According to r²SCAN, YAgZnAl2 (I4mm, #107) has an E_f of -0.41 eV per atom.